Simulation summary

Crystal & System & Functional & Remark & EB(Si 2p3/2) (adsorbate-free surface E_vac = 0, calibrated to one experimental line) [eV] & EB(Si 2p3/2) − EB(substrate Si 2p3/2) [eV] \\
\hline
Si(100)-(2×1), with one OH and one H on each dimer, and every OH on the same side of the row & surface Si atom (bonded to O and 2 Si, and to F of the adsorbate; 1.5 Å below the adsorbate-free surface's top heavy atom) beside reacted SF6 (split into F4S (with no bond to the surface) and 2 × F (on Si)), coverage 0.85 per nm² & HSE06 ΔSCF on r²SCAN+rVV10 geometries & its lab check passed, but had no case like this; other products may be lower & 105.61 & 1.92 \\